Simulation summary

| Formula | Symmetry | Case | Theory | Mean distance from Al to 3 O neighbours (for the defect's Al) [Å] | Bond length N-Al (at the defect) [Å] |
|---|---|---|---|---|---|
| cubic Y2O3 | Ia-3, No. 206 | pair made of Al substituting for Y and N substituting for O (Al_Y–N_O), charge -1, C1 symmetry | PBEsol at r2SCAN's lattice | 1.913 | 1.931 |